First-principles data

With DFT (r2SCAN), we obtain for an O atom (bonded to 3 Ga and 1 Zn at 1.88 to 2.49 Å) in amorphous phase of In-Ga-Zn-O with 1:4:1 cation stoichiometry (undefected host, quenched structure no. 3) (remark: such values missed their lab check; a learned potential made the glass) a ¹⁷O quadrupolar coupling constant C_Q of 5.63 MHz and an asymmetry ηQ of the quadrupole coupling tensor of 0.50.
With HSE06 on r2SCAN geometries, we obtain for an O atom (bonded to 3 Zn at 1.87 to 1.90 Å) in amorphous Ga-Zn-O with Ga:Zn = 1:5 (undefected host, quenched structure no. 3) (remark: such values missed their lab check; a learned potential made the glass) a ¹⁷O quadrupolar coupling constant C_Q of 2.75 MHz.
Calculations on an O atom (bonded to 4 Zn; 3.14 Å from the defect) at an O vacancy (charge +2; the missing O was bonded to 2 In and 2 Zn; nearest metals In at 2.2 Å, Zn at 2.5 Å, Zn at 2.5 Å, Zn at 2.9 Å and Zn at 3.2 Å) in amorphous phase of In-Ga-Zn-O with 5:1:6 cation stoichiometry with LAK on r2SCAN geometries (remark: such values missed their lab check; a learned potential made the glass; includes a lasting rearrangement of the glass) yield a ¹⁷O quadrupolar coupling constant C_Q of 1.98 MHz.
With HSE06 on r2SCAN geometries, we obtain for an O atom (bonded to 3 In and 1 Zn; 3.25 Å from the defect) at an O vacancy with one H 3.9 Å away (charge -1; as H on metal; the missing O was bonded to 2 In and 1 Zn; the metals nearest to the vacant site are Ga at 1.1 Å, Zn at 1.8 Å, Zn at 2.0 Å, In at 3.3 Å and Zn at 3.4 Å) in amorphous In-Ga-Zn oxide (In:Ga:Zn = 3:1:1) (remark: such values missed their lab check; a learned potential made the glass; it may ionize in a larger cell; metals trap two of the electrons, and in HSE06 such forms are almost never as stable as charge +1; the sign means little, as η is near 1) a ¹⁷O quadrupolar coupling constant C_Q of 1.23 MHz.
Calculations on an O atom (bonded to 2 Ga and 1 Zn; 2.32 Å from the defect) at an O vacancy with one H 3.5 Å away (charge -1; as H on metal; the missing O was bonded to 3 In and 1 Ga; the metals nearest to the vacant site are In at 1.6 Å, In at 1.8 Å, In at 2.2 Å, Zn at 3.5 Å and Ga at 3.6 Å) in amorphous InGaZnO4 (a-InGaZnO4) with DFT (r2SCAN) (remark: such values missed their lab check; a learned potential made the glass; metals trap two of the electrons, and in HSE06 such forms are almost never as stable as charge +1) yield a ¹⁷O quadrupolar coupling constant C_Q of 5.63 MHz and an asymmetry ηQ of the quadrupole coupling tensor of 0.27.
With DFT (r2SCAN), we obtain for an O atom (bonded to 2 In and 2 Zn at 1.97 to 2.19 Å) in amorphous phase of In-Ga-Zn-O with 2:1:3 cation stoichiometry (undefected host, quenched structure no. 6) (remark: such values missed their lab check; a learned potential made the glass) a ¹⁷O quadrupolar coupling constant C_Q of 3.73 MHz and an asymmetry ηQ of the quadrupole coupling tensor of 0.53.
Calculations on an O atom (bonded to 1 In and 2 Ga at 1.86 to 2.11 Å) in amorphous In-Ga oxide (In:Ga = 1:1) (defect-free, quenched sample 6) with DFT (r2SCAN) (remark: such values missed their lab check; a learned potential made the glass) yield a ¹⁷O quadrupolar coupling constant C_Q of 2.61 MHz and an asymmetry ηQ of the quadrupole coupling tensor of 0.22.
Calculations on an O atom (bonded to 2 In and 1 Ga; 3.91 Å from the defect) at interstitial H (charge +1; as a hydroxyl; nearest metals Ga at 2.2 Å, Ga at 2.4 Å, Ga at 2.5 Å, In at 2.9 Å and Ga at 3.3 Å) in amorphous In-Ga oxide (In:Ga = 1:2) with HSE06 on r2SCAN geometries (remark: such values missed their lab check; a learned potential made the glass) yield a ¹⁷O quadrupolar coupling constant C_Q of 4.21 MHz.
Calculations on an O atom (bonded to 2 In and 2 Ga at 1.89 to 2.31 Å) in amorphous phase of In-Ga-Zn-O with 3:2:1 cation stoichiometry (undefected host, quenched structure no. 6) with HSE06 on r2SCAN geometries (remark: such values missed their lab check; a learned potential made the glass) yield a ¹⁷O quadrupolar coupling constant C_Q of 2.46 MHz.
Calculations on an O atom (bonded to 2 In and 1 Ga; 3.91 Å from the defect) at interstitial H (charge +1; as a hydroxyl; nearest metals In at 2.4 Å, In at 2.6 Å, In at 2.6 Å, In at 2.8 Å and In at 2.9 Å) in amorphous In-Ga oxide (In:Ga = 3:1) with DFT (r2SCAN) (remark: such values missed their lab check; a learned potential made the glass) yield a ¹⁷O quadrupolar coupling constant C_Q of 5.56 MHz and an asymmetry ηQ of the quadrupole coupling tensor of 0.48.
Calculations on an O atom (bonded to 3 Ga; 2.69 Å from the defect) at an O vacancy (charge 0; the missing O was bonded to 3 Ga; nearest metals Ga at 1.5 Å, Ga at 1.6 Å, Ga at 2.1 Å, Ga at 3.2 Å and Ga at 3.4 Å) in amorphous Ga2O3 (a-Ga2O3) with HSE06 on r2SCAN geometries (remark: such values missed their lab check; a learned potential made the glass) yield a ¹⁷O quadrupolar coupling constant C_Q of 4.71 MHz.
With LAK on r2SCAN geometries, we obtain for an O atom (bonded to 3 In and 1 Ga; 3.37 Å from the defect) at an O vacancy (charge +2; the missing O was bonded to 3 In; nearest metals In at 2.2 Å, In at 2.3 Å, In at 2.5 Å, In at 3.4 Å and In at 3.4 Å) in amorphous In-Ga-O with In:Ga = 2:1 (remark: such values missed their lab check; a learned potential made the glass) a ¹⁷O quadrupolar coupling constant C_Q of -3.42 MHz.